- ZrTi$_{3}$Ge$_{3}$Si$_{5}$ (space group P2), $\mathrm{In_{Ge}}$ (next to 2 Ge, 3 Si, 3 Ti and 2 Zr), substitution level 1/9: r2SCAN substitution energy 1.30 eV
- TiRuRhAl (space group F-43m), Si substituting for Al, 1 in 8: r2SCAN substitution energy 0.51 eV
- Pt2BiTe3 (space group P-3m1), Sb substituting for Bi, 1 in 6: PET-OMAD-S (machine-learned potential) substitution energy -0.08 eV
- HfPt$_{2}$S$_{3}$Se$_{3}$, $\mathrm{As_{S}}$ (site 2 of 3) in a sheet, substitution level 1/9: r2SCAN substitution energy 0.60 eV
- Nb6RhAu (space group Pm-3), Pd substituting for Au, 1 in 4: optB86b-vdW (remark: doubtful: it includes the strain energy of another functional's geometry) substitution energy -0.15 eV
- CdSb$_{2}$ (space group I4$_{1}$22), $\mathrm{Te_{Sb}}$, substitution level 1/16: HSE06 (remark: doubtful: it includes the strain energy of another functional's geometry) substitution energy 0.21 eV
- La2Ni3PtGe4 (space group C222), Si substituting for Ge (site 1 of 3), 1 in 12: r2SCAN substitution energy -0.18 eV
- La2Ir3AgSb4 (space group P-4m2), In substituting for Ir (4-fold site), 1 in 12: MACE-MPA-0 (machine-learned potential) substitution energy 0.05 eV
- gittinsite (CaZrSi$_{2}$O$_{7}$), $\mathrm{Al_{Si}}$, substitution level 1/6: SevenNet-l3i5 (machine-learned potential) substitution energy 1.90 eV
- FeAl3Si2 (space group Pbcn), Ge substituting for Al (10-fold site), 1 in 12: HSE06 (remark: doubtful: it includes the strain energy of another functional's geometry) substitution energy 0.79 eV
- TiRuIrSn (space group I-4m2), Al substituting for Sn, 1 in 8: r2SCAN substitution energy -1.48 eV
- ε-iron monosilicide, $\mathrm{Bi_{Si}}$, substitution level 1/16: PBEsol (remark: doubtful) substitution energy 4.72 eV
- In$_{3}$Cu$_{2}$Co$_{2}$Sb$_{3}$ (space group P3m1), $\mathrm{Ga_{Co}}$ (next to 1 Cu, 1 In and 6 Sb), substitution level 1/6: r2SCAN (remark: doubtful) substitution energy 0.20 eV
- Sc$_{8}$P$_{3}$S$_{4}$O (space group R$\bar{3}$m), $\mathrm{I_{S}}$ (site 1 of 2), substitution level 1/8: LDA (remark: doubtful: it includes the strain energy of another functional's geometry) substitution energy 1.68 eV
- Ag$_{3}$Al$_{5}$ (space group P4mm), $\mathrm{Cd_{Al}}$ (site 5 of 5), substitution level 1/20: r²SCAN+rVV10 substitution energy 0.25 eV
- Zr$_{3}$TiSb$_{2}$As$_{2}$ (space group P3m1), $\mathrm{Y_{Zr}}$ (site 2 of 3), substitution level 1/12: r2SCAN substitution energy -0.51 eV
- Zr$_{2}$NbPt$_{9}$ (space group P4/mmm), $\mathrm{Fe_{Pt}}$ (site 2 of 4), substitution level 1/18: MACE-MPA-0 (machine-learned potential) substitution energy 1.17 eV
- Ti$_{3}$Ga$_{2}$O (space group P4$_{1}$32), $\mathrm{Hg_{Ga}}$, substitution level 1/8: MACE-MPA-0 (machine-learned potential) substitution energy 0.99 eV
- Cd5ZnS5Se (space group R3), Br substituting for S (site 3 of 3), 1 in 10: HSE06 (remark: doubtful: it includes the strain energy of another functional's geometry) substitution energy 1.21 eV
- BaCu$_{6}$SeTe$_{6}$ (space group P2), $\mathrm{Sb_{Te}}$ (site 2 of 4), substitution level 1/12: PBEsol substitution energy 0.67 eV
- BaV$_{3}$O$_{8}$ (space group P2$_{1}$/m), $\mathrm{S_{O}}$ (site 3 of 6), substitution level 1/32: PBEsol substitution energy 3.71 eV
- tetradymite (Bi$_{2}$Te$_{2}$S), $\mathrm{Br_{Te}}$, substitution level 1/14: rVV10 substitution energy -0.52 eV
- ZrGa2-type TiAl$_{2}$, $\mathrm{Cd_{Al}}$ (site 1 of 3), substitution level 1/24: BLYP (remark: doubtful: it includes the strain energy of another functional's geometry) substitution energy 0.89 eV
- SrPt$_{2}$GaAl (space group I$\bar{4}$m2), $\mathrm{Ni_{Pt}}$, substitution level 1/10: HSE06 substitution energy 1.67 eV